{"formula": "diamond-cubic germanium", "case": "substitutional C adjacent to substitutional Sb, defect charge +1, lattice constants taken from experiment", "xc": "DFT (r2SCAN)", "remark": "such values missed their lab check; one k-point can split like atoms by about 0.3 eV", "initial-state Ge 2p binding-energy shift from the perfect crystal (mean over 3 atoms 2.7 Å from the defect's centre) [eV]": 0.64, "initial-state Ge 2p binding-energy shift from the perfect crystal (mean over 3 atoms 3.3 Å from the defect's centre) [eV]": 0.48, "initial-state Ge 2p binding-energy shift from the perfect crystal (mean over 5 atoms 4.0 Å from the defect's centre) [eV]": 0.24, "initial-state Ge 2p binding-energy shift from the perfect crystal (mean over 3 atoms 4.8 Å from the defect's centre) [eV]": 0.18, "initial-state Ge 2p binding-energy shift from the perfect crystal (mean over 2 atoms 5.2 Å from the defect's centre) [eV]": 0.27}